Simulation summary

Within DFT-PBEsol, a vanadium atom occupying a tantalum lattice site (site 2 of 2) in Ta₃WN₄ (space group #187) (on 1 of 12 sublattice sites) is found to have a substitution energy of -0.02 eV.
Within r2SCAN+rVV10, S substituting for N (site 1 of 3) in HfTi7N4 (space group Amm2) (1 in 8) is found to have a substitution energy of 1.83 eV.